GGA-PBEsol run on RuRhCo2 (Cmmm), -0.8% biaxial strain in the (001) plane finished: lattice parameter along the a axis = 5.129 Å, unit-cell edge length b = 7.039 Å, c = 2.590 Å, crystal density = 11.43 g cm⁻³, avg. NN distance rNN = 2.533 Å, shortest Co–neighbor distance in the first coordination shell = 2.533 Å
rev-vdW-DF2 run on 1T-PtSe2 (P-3m1), -3% biaxial strain in the (0001) plane (remark: without LO-TO splitting) finished: maximum zone-center phonon frequency (no LO-TO splitting) = 223 cm⁻¹
GGA-PBEsol run on orthorhombic BaHf₂O₆Sr (Cmmm, #65) finished: lattice parameter along the a axis = 8.209 Å, unit-cell edge length b = 8.253 Å, c = 4.149 Å, crystal density = 8.009 g cm⁻³, avg. NN distance rNN = 2.207 Å, shortest Ba–neighbor distance in the first coordination shell = 2.769 Å
rVV10 run on monoclinic Mo₃Te₈Zr (Pm, #6), -1.2% uniaxial strain parallel to [001] finished: N(E) within ~0.4 eV of EF = 0.525 states/eV per atom, E_strain = 0.437 meV per atom, uniaxial tensile stress (negative in compression) = -0.518 GPa
PET-OMat-S (machine-learned potential) run on rhombohedral Si₅Sn₃ (R3m, #160) (remark: without LO-TO splitting) finished: maximum zone-center phonon frequency (no LO-TO splitting) = 449 cm⁻¹
PET-MAD-S 1.6 (machine-learned potential) run on rhombohedral Ga₃In₂P₅ (R3m, #160) finished: compression modulus = 72 GPa
PET-OMAD-S (machine-learned potential) run on GaVC2 (Cm), +4.5% biaxial strain in the (001) plane, other dimensions held finished: E_strain = 52.31 meV per atom, average in-plane stress (tensile positive) = 14.35 GPa
GGA-PBEsol run on monoclinic InSn (C2/m, #12) finished: lattice parameter along the a axis = 5.785 Å, unit-cell edge length b = 3.314 Å, c = 5.761 Å, crystal density = 7.501 g cm⁻³, avg. NN distance rNN = 3.287 Å, conventional-cell β = 110.6 °